Task: estimate the r²SCAN result for orthorhombic BaTb2O4 (Pnma, No. 62) (at T = 600 K).
Answer: median vg (heat carriers, lowest-κ direction) 2.0 km s⁻¹ and median phonon lifetime (heat-carrying modes, minimum-κ direction) 11 ps